Crystal & Symmetry & System & Method & Result \\
\hline
B$_4$SbP$_3$ & #215 & - & PET-OMAD-S+D3(BJ) (machine-learned potential) & volume 12.6 Å³/atom \\
(110) ordered Ta$_{0.5}$Nb$_{0.5}$C surface & #123 & 4.4-Å-thick slab & PET-OMat-S (machine-learned potential) & surface energy 1.40 J/m2 \\